At the DFT (r2SCAN) level, a neutral lithium vacancy defect in LiPSr (space group P4/nmm) (calculated in a cell of 24 atoms) shows a mean outward shift of the defect site's first shell of neighbours of 0.067 Å and a largest shift of a host atom of 0.170 Å. According to DFT (r2SCAN), a neutral zirconium vacancy defect in RuZr4 (space group I4/m) (calculated in a cell of 25 atoms) has a density of states within about 0.4 eV of the Fermi level of 0.984 states/eV per atom. According to hybrid DFT (HSE06), the (100) surface of Ga5P2Sb3 (space group Imm2) (8.3 Å film) has an electron affinity of 3.79 eV. At the DFT (PBEsol) level, a gold-on-nickel substitution (site 1 of 2) in Ni2P3Zr2 (space group P-1) (substituted fraction x = 1/8) shows a substitution energy of 1.83 eV.